Simulation summary

When the reaction of adsorbed cyclo[C(CHC)CHCCHCHCH] with adsorbed O to adsorbed cyclo[C(CHC)CCCHCHCH] and OH on Ru(0001) is calculated with harmonic transition-state theory on r2SCAN+rVV10//rev-vdW-DF2 (remark: the same calculation in rev-vdW-DF2 missed its lab check on barriers; a much lower path may exist), the lg(k$_{f}$/s⁻¹) at 200 °C, site-normalised, unit coverages is -9.6, the lg(k$_{f}$/s⁻¹) at 300 °C, site-normalised, unit coverages is -5.4, the lg(k$_{f}$/s⁻¹) at 400 °C, site-normalised, unit coverages is -2.4 and the 300 °C reverse rate constant per site at unit coverages, log10(k/s⁻¹) is 2.7.